Within HSE06, In<sub>2</sub>BiSbSe<sub>4</sub> [P2/m] is found to have a cell volume per atom of 27.9 Å³/atom. Within PBEsol, CaO<sub>2</sub> [Pa-3] is found to have a cell volume per atom of 13.1 Å³/atom. CsRb2NbSe3Te [Cm] (+3% uniaxial strain along [010]) was studied in HSE06, where its cell volume per atom equals 41.1 Å³/atom. MgCu<sub>2</sub>GeSe<sub>4</sub> [I-42m] was studied in AM05, where its cell volume per atom equals 23.2 Å³/atom.